* KEuZnTe3 (space group Cmcm): r2SCAN+rVV10 average volume of potassium atoms by Bader partitioning 22.5 Å³, average volume of europium atoms by Bader partitioning 20.0 Å³, average volume of zinc atoms by Bader partitioning 16.7 Å³, average volume of tellurium atoms by Bader partitioning 47.3 Å³
* C28H24N4O14S6 (space group P-1): r2SCAN+rVV10 average volume of carbon atoms by Bader partitioning 9.7 Å³, average volume of hydrogen atoms by Bader partitioning 5.0 Å³, average volume of oxygen atoms by Bader partitioning 16.1 Å³, average volume of nitrogen atoms by Bader partitioning 7.3 Å³, average volume of sulfur atoms by Bader partitioning 20.3 Å³